Calculated properties

Formula	Space group	Case	Functional	Calculated E_g^dir [eV]
Mg4ZnS3Se2	R3m	+0.5% biaxial strain in the (0001) plane	rSCAN	2.741